Calculated properties

crystal; space group; case; method; remark; result
Nb5V3C3N5; P3m1; Hf substituting for Nb (site 1 of 5), 5% Hf; r²SCAN+D3(BJ)-ATM; -; density of states within about 0.4 eV of the Fermi energy 0.509 states/eV per atom
Pd₃Pt; P6̄m2, hexagonal; Ir atom occupying a Pt lattice site, on 1 of 9 sublattice sites; r2SCAN; -; density of states within about 0.4 eV of the Fermi energy 1.648 states/eV per atom
As8Te3; C2/m; neutral As vacancy (site 4 of 4), 33-atom cell; rev-vdW-DF2; doubtful: the average over energy may be far from the value at the Fermi level itself, and can even change the other way; density of states within about 0.4 eV of the Fermi energy 0.316 states/eV per atom
IrMoTiZr; F4̄3m, cubic; neutral interstitial H, 32-atom supercell; r2SCAN; -; density of states within about 0.4 eV of the Fermi energy 0.674 states/eV per atom
IrPt₃Sc₂Ge₄; C222, orthorhombic; Al atom occupying a Ge lattice site (site 1 of 3), on 1 of 12 sublattice sites; LDA; -; density of states within about 0.4 eV of the Fermi energy 0.471 states/eV per atom
TaZrHf₃S₁₀; P3m1, trigonal; neutral S vacancy (site 4 of 10), 45-atom supercell; PBEsol; -; density of states within about 0.4 eV of the Fermi energy 0.214 states/eV per atom
Cu₂Ta₃; I4/mmm, tetragonal; -; MS-B86bl; -; density of states within about 0.4 eV of the Fermi energy 0.555 states/eV per atom
GaIn₅P₂Sb₄; P1, triclinic; Sn atom occupying an In lattice site (site 3 of 5), on 1 of 10 sublattice sites; LDA; -; density of states within about 0.4 eV of the Fermi energy 0.159 states/eV per atom
Ir₂Ti₂Ca; I4/mmm, tetragonal; -; vdW-DF-C09; -; density of states within about 0.4 eV of the Fermi energy 0.733 states/eV per atom
GaNbTiC; P6̄m2, hexagonal; Si atom occupying a C lattice site, 25% Si-doped; r2SCAN; -; density of states within about 0.4 eV of the Fermi energy 0.435 states/eV per atom
Pd₃S₈; R3̄, rhombohedral; P atom occupying a S lattice site (4-fold site), on 1 of 24 sublattice sites; GAM; -; density of states within about 0.4 eV of the Fermi energy 0.485 states/eV per atom
Al₈Mo₃; C2/m, monoclinic; Si atom occupying an Al lattice site (site 2 of 4), on 1 of 24 sublattice sites; r2SCAN; -; density of states within about 0.4 eV of the Fermi energy 0.186 states/eV per atom
Ta6Co7; R-3m; Zn substituting for Co (6-fold site), 1 in 28; PBEsol; -; density of states within about 0.4 eV of the Fermi energy 1.141 states/eV per atom
Zr₄C₂SbS; P6̄m2, hexagonal; -; HISS; -; density of states within about 0.4 eV of the Fermi energy 0.297 states/eV per atom
Al₇Ti; Fm3̄m, cubic; neutral Al vacancy (next to 10 Al and 2 Ti), 32-atom supercell; r²SCAN+rVV10; -; density of states within about 0.4 eV of the Fermi energy 0.543 states/eV per atom
Zn₄Cu₂La; I4/mmm, tetragonal; Y atom occupying a La lattice site, on 1 of 4 sublattice sites; HSE12s; -; density of states within about 0.4 eV of the Fermi energy 0.283 states/eV per atom
Al₃GaZn₄La₂; C222, orthorhombic; Hf atom occupying a La lattice site, on 1 of 6 sublattice sites; vdW-DF3-opt2; -; density of states within about 0.4 eV of the Fermi energy 0.294 states/eV per atom
A15-type V₃Ge; -; In atom occupying a vanadium lattice site, on 1 of 24 sublattice sites; r²SCAN+rVV10; -; density of states within about 0.4 eV of the Fermi energy 0.909 states/eV per atom
hafnium disilicide; C2/c, monoclinic; Ga atom occupying a Hf lattice site, on 1 of 10 sublattice sites; MS0; -; density of states within about 0.4 eV of the Fermi energy 0.254 states/eV per atom
Zr₄C₃Si; P6₃/mmc, hexagonal; neutral C self-interstitial, 64-atom supercell; LDA; -; density of states within about 0.4 eV of the Fermi energy 0.242 states/eV per atom
PtTa; P4/nmm, tetragonal; neutral Ta-on-Pt antisite defect, 32-atom supercell; PBEsol; -; density of states within about 0.4 eV of the Fermi energy 0.617 states/eV per atom
AlIn₅N₃P₃; P3m1, trigonal; -; LDA; -; density of states within about 0.4 eV of the Fermi energy 0.069 states/eV per atom
SnCo₂Mn; Fm3̄m, cubic; Ge atom occupying a Co lattice site, 25% Ge-doped; AM05; doubtful: the cells may differ in a second way, such as a distortion that only some of them made, so their differences needn't come from the stated change; "density of states within about 0.4 eV of the Fermi energy 0.836 states/eV per atom; near-EF spin polarization -19.24 %; total magnetization of the cell 8.863 μB; maximum spin magnetic moment on a single atom 3.060 μB"
Y3In4; R-3; -; PBEsol; -; density of states within about 0.4 eV of the Fermi energy 0.636 states/eV per atom
CoFeMnV; F4̄3m, cubic; Mg atom occupying a Mn lattice site, on 1 of 8 sublattice sites; r2SCAN; doubtful; "density of states within about 0.4 eV of the Fermi energy 0.381 states/eV per atom; near-EF spin polarization 31.61 %; total magnetization of the cell 35.02 μB; maximum spin magnetic moment on a single atom 3.144 μB"
FeCo2; R3m; -; r2SCAN; -; "density of states within about 0.4 eV of the Fermi energy 0.782 states/eV per atom; near-EF spin polarization -69.47 %; maximum spin magnetic moment on a single atom 3.035 μB"
PdVS₂; P6̄m2, hexagonal; neutral S-on-Pd antisite defect, 36-atom supercell; PBEsol; -; density of states within about 0.4 eV of the Fermi energy 0.542 states/eV per atom
FeTaGe; P6̄2m, hexagonal; -; HSEsol; doubtful: the cells may be in different spin or electronic states, so their differences needn't come from the stated change; density of states within about 0.4 eV of the Fermi energy 0.422 states/eV per atom
Hf6Fe5Ni; Immm; -; HSEsol; -; density of states within about 0.4 eV of the Fermi energy 0.396 states/eV per atom
BiIn₄Ag; Pm, monoclinic; Pb atom occupying an In lattice site (site 3 of 4), 6.25% Pb-doped; r2SCAN; -; density of states within about 0.4 eV of the Fermi energy 0.388 states/eV per atom
BiRh₄Sr₂Sb₃; C222, orthorhombic; neutral Sr vacancy, 30-atom supercell; HISS; -; density of states within about 0.4 eV of the Fermi energy 0.522 states/eV per atom
SnGaMg₆; P4/mmm, tetragonal; neutral Mg vacancy (next to 4 Ga and 8 Mg), 32-atom supercell; LDA; -; density of states within about 0.4 eV of the Fermi energy 0.384 states/eV per atom